First-principles data

r²SCAN predicts that the (001) surface of YPd2Si2 in I4/mmm (ending in half a plane of Y over Si) has an average surface stress (f_xx + f_yy)/2 (positive in tension) of 0.8 N/m.